HSE06 on r²SCAN+rVV10 geometries run on tetragonal (P42/nmc) ZrO2 with Si on 6.25% of the cation sites, clamped to the polar phase's (111) plane at +1% biaxial strain, in its own lowest orientation, one quasi-random Zr30Si2O64 cell (remark: the same calculation in r2SCAN+rVV10 missed its lab check; the polar phase is strongly distorted; the tetragonal cell is distorted, and is tetragonal only on average) finished: energy difference from the polar Pca2_1 film, E − E_film(Pca2_1) = -30.0 meV per formula unit
GGA-PBEsol run on monoclinic (P21/c) ZrO2 with Y on 6.25% of the cation sites and compensating vacancies on 1.56% of the O sites, clamped to the polar phase's (001) plane at +1% biaxial strain, in its own lowest orientation, one quasi-random Zr30Y2O63 cell (remark: not checked against measurements) finished: energy difference from the polar Pca2_1 film, E − E_film(Pca2_1) = -41.9 meV per formula unit
r²SCAN run on monoclinic P21/c HfO2 doped with 6.25% Si on the cation sites, Hf30Si2O64 SQS supercell, one configuration, matched to the polar phase's (001) plane at -1% biaxial strain, own lowest-energy orientation (remark: not checked against measurements; the monoclinic phase is strongly distorted) finished: energy difference from the polar Pca2_1 film, E − E_film(Pca2_1) = -32.0 meV per formula unit
GGA-PBEsol run on ZrO2:Mg (Pca2₁, 3.12% cation-site substitution, 1.56% of O sites vacant for charge balance), Zr31MgO63 SQS supercell, one configuration, matched to the polar phase's (111) plane at 0% biaxial strain, own lowest-energy orientation (remark: not checked against measurements) finished: energy difference from the polar Pca2_1 film, E − E_film(Pca2_1) = 0.0 meV per formula unit
HSE06 on r²SCAN+rVV10 geometries run on ZrO2:Ca (Pca2₁, 3.12% cation-site substitution, 1.56% of O sites vacant for charge balance), Zr31CaO63 SQS supercell, one configuration, matched to the polar phase's (001) plane at +2% biaxial strain, own lowest-energy orientation (remark: not checked against measurements) finished: energy difference from the polar Pca2_1 film, E − E_film(Pca2_1) = -15.1 meV per formula unit
r²SCAN run on Hf0.5Zr0.5O2:Y (Pca2₁, 6.25% cation-site substitution, 1.56% of O sites vacant for charge balance), Hf15Zr15Y2O63 SQS supercell, one configuration, matched to the polar phase's (111) plane at +1% biaxial strain, own lowest-energy orientation (remark: not checked against measurements) finished: energy difference from the polar Pca2_1 film, E − E_film(Pca2_1) = 0.0 meV per formula unit
DFT-LDA run on HfO2 in space group Pca2₁ (No. 29), in-plane lattice fixed to the polar phase's (111) plane at -3% biaxial strain, most stable orientation of this phase (remark: not checked against measurements) finished: energy difference from the polar Pca2_1 film, E − E_film(Pca2_1) = -0.8 meV per formula unit
GGA-PBEsol run on tetragonal (P42/nmc) phase of Hf0.5Zr0.5O2 doped with La on 6.25% of cation sites, with 1.56% of the O sites vacant for charge compensation, Hf15Zr15La2O63 SQS supercell, one configuration, matched to the polar phase's (111) plane at +3% biaxial strain, own lowest-energy orientation (remark: the same calculation in r2SCAN+rVV10 missed its lab check; the tetragonal cell is distorted, and is tetragonal only on average) finished: energy difference from the polar Pca2_1 film, E − E_film(Pca2_1) = 2.0 meV per formula unit
r²SCAN run on HfO2:Ba (Pca2₁, 3.12% cation-site substitution, 1.56% of O sites vacant for charge balance), Hf31BaO63 SQS supercell, one configuration, matched to the polar phase's (111) plane at +3% biaxial strain, own lowest-energy orientation (remark: not checked against measurements) finished: energy difference from the polar Pca2_1 film, E − E_film(Pca2_1) = 0.0 meV per formula unit
GGA-PBEsol run on P42/nmc-phase ZrO2 (tetragonal), in-plane lattice fixed to the polar phase's (001) plane at 0% biaxial strain, most stable orientation of this phase (remark: the same calculation in r2SCAN+rVV10 missed its lab check) finished: energy difference from the polar Pca2_1 film, E − E_film(Pca2_1) = 32.9 meV per formula unit
DFT-LDA run on HfO2 in the antipolar orthorhombic Pbca structure with a non-compensated O vacancy content of 1.56% (per O site), coherent with the polar phase's (001) plane at +2% biaxial strain, in its own energetically preferred orientation, Hf32O63 simulation cell (remark: not checked against measurements) finished: energy difference from the polar Pca2_1 film, E − E_film(Pca2_1) = -26.5 meV per formula unit
r²SCAN run on antipolar o-ZrO2 (Pbca) with 6.25% Sc cation substitution compensated by 1.56% vacancies on the O sublattice, Zr30Sc2O63 SQS supercell, one configuration, matched to the polar phase's (111) plane at -1% biaxial strain, own lowest-energy orientation (remark: not checked against measurements) finished: energy difference from the polar Pca2_1 film, E − E_film(Pca2_1) = -9.5 meV per formula unit
HSE06 on r²SCAN+rVV10 geometries run on HfO2:Sr (3.12 cat%) in the monoclinic P21/c phase with compensating V_O on 1.56% of sites, Hf31SrO63 SQS supercell, one configuration, matched to the polar phase's (111) plane at 0% biaxial strain, own lowest-energy orientation (remark: not checked against measurements; the monoclinic phase is strongly distorted) finished: energy difference from the polar Pca2_1 film, E − E_film(Pca2_1) = 15.6 meV per formula unit
HSE06 on r²SCAN+rVV10 geometries run on Ti-doped antipolar orthorhombic Pbca Hf0.5Zr0.5O2 with 6.25% of the cation sites occupied by Ti, Hf15Zr15Ti2O64 SQS supercell, one configuration, matched to the polar phase's (001) plane at +1% biaxial strain, own lowest-energy orientation (remark: not checked against measurements) finished: energy difference from the polar Pca2_1 film, E − E_film(Pca2_1) = -1.4 meV per formula unit
r²SCAN+rVV10 run on antipolar orthorhombic (Pbca) ZrO2 with Ti on 6.25% of the cation sites, clamped to the polar phase's (111) plane at -1% biaxial strain, in its own lowest orientation, one quasi-random Zr30Ti2O64 cell (remark: not checked against measurements) finished: energy difference from the polar Pca2_1 film, E − E_film(Pca2_1) = -15.5 meV per formula unit
r²SCAN run on HfO2:Al (Pca2₁, 6.25% cation-site substitution, 1.56% of O sites vacant for charge balance), Hf30Al2O63 SQS supercell, one configuration, matched to the polar phase's (111) plane at 0% biaxial strain, own lowest-energy orientation (remark: not checked against measurements) finished: energy difference from the polar Pca2_1 film, E − E_film(Pca2_1) = 0.0 meV per formula unit
r²SCAN+rVV10 run on antipolar o-HfO2 (Pbca) with 3.12% Ca cation substitution compensated by 1.56% vacancies on the O sublattice, Hf31CaO63 SQS supercell, one configuration, matched to the polar phase's (111) plane at -1% biaxial strain, own lowest-energy orientation (remark: not checked against measurements) finished: energy difference from the polar Pca2_1 film, E − E_film(Pca2_1) = -21.1 meV per formula unit
GGA-PBEsol run on antipolar o-ZrO2 (Pbca) with 6.25% Gd cation substitution compensated by 1.56% vacancies on the O sublattice, Zr30Gd2O63 SQS supercell, one configuration, matched to the polar phase's (001) plane at -1% biaxial strain, own lowest-energy orientation (remark: not checked against measurements) finished: energy difference from the polar Pca2_1 film, E − E_film(Pca2_1) = -8.6 meV per formula unit
GGA-PBEsol run on tetragonal (P42/nmc) Hf0.5Zr0.5O2 with Ge on 6.25% of the cation sites, clamped to the polar phase's (001) plane at -2% biaxial strain, in its own lowest orientation, one quasi-random Hf15Zr15Ge2O64 cell (remark: the same calculation in r2SCAN+rVV10 missed its lab check) finished: energy difference from the polar Pca2_1 film, E − E_film(Pca2_1) = 1.9 meV per formula unit
HSE06 on r²SCAN+rVV10 geometries run on tetragonal polymorph of ZrO2 (P42/nmc) with cerium replacing 6.25% of the host cations, Zr30Ce2O64 SQS supercell, one configuration, matched to the polar phase's (001) plane at -1% biaxial strain, own lowest-energy orientation (remark: the same calculation in r2SCAN+rVV10 missed its lab check) finished: energy difference from the polar Pca2_1 film, E − E_film(Pca2_1) = 20.6 meV per formula unit
r²SCAN run on polar orthorhombic (Pca21) Hf0.5Zr0.5O2 with Si on 6.25% of the cation sites, clamped to the polar phase's (111) plane at -2% biaxial strain, in its own lowest orientation, one quasi-random Hf15Zr15Si2O64 cell (remark: not checked against measurements) finished: energy difference from the polar Pca2_1 film, E − E_film(Pca2_1) = 0.0 meV per formula unit
GGA-PBEsol run on antipolar orthorhombic (Pbca) HfO2 with Ce on 6.25% of the cation sites, clamped to the polar phase's (001) plane at -2% biaxial strain, in its own lowest orientation, one quasi-random Hf30Ce2O64 cell (remark: not checked against measurements) finished: energy difference from the polar Pca2_1 film, E − E_film(Pca2_1) = -41.2 meV per formula unit
HSE06 on r²SCAN+rVV10 geometries run on Hf0.5Zr0.5O2:Ca (Pca2₁, 3.12% cation-site substitution, 1.56% of O sites vacant for charge balance), Zr16Hf15CaO63 SQS supercell, one configuration, matched to the polar phase's (001) plane at +2% biaxial strain, own lowest-energy orientation (remark: not checked against measurements) finished: energy difference from the polar Pca2_1 film, E − E_film(Pca2_1) = -14.1 meV per formula unit
r²SCAN run on Ce-doped antipolar orthorhombic Pbca Hf0.5Zr0.5O2 with 6.25% of the cation sites occupied by Ce, Hf15Zr15Ce2O64 SQS supercell, one configuration, matched to the polar phase's (001) plane at +1% biaxial strain, own lowest-energy orientation (remark: not checked against measurements) finished: energy difference from the polar Pca2_1 film, E − E_film(Pca2_1) = -9.2 meV per formula unit